First-principles data

We ran r2SCAN on BaSiO3 in R-3m and found that its net spin moment is 0.00 μB per atom. We ran r2SCAN+rVV10 on SbTeS3(1 1 3) in P2_1/m, monoclinic and found that its surface energy γ is 0.09 J m-2.